HSE06 gives YInSc₂N₄ in C2/m a theoretical band gap of 1.98 eV.